1. amorphous InGaZnO4 (cooled at 3 K/ps), O atom (bonded to 1 Ga and 3 Zn; 3.24 Å from the defect) at an O vacancy (charge +2; the missing O was bonded to 2 Ga and 1 Zn; nearest metals Ga at 1.9 Å, Zn at 1.9 Å, Ga at 2.0 Å, Zn at 3.2 Å and Zn at 3.3 Å): r2SCAN meta-GGA (remark: not checked against measurements; a learned potential made the glass; without the cell's charged background, about 0.2 eV higher per unit of positive charge; with the core hole its sign may differ) initial-state chemical shift of the O 1s binding energy from its mean in the defect-free film 0.38 eV, ΔEB(O 1s, initial state) with respect to the same site in the defect-free cell -0.27 eV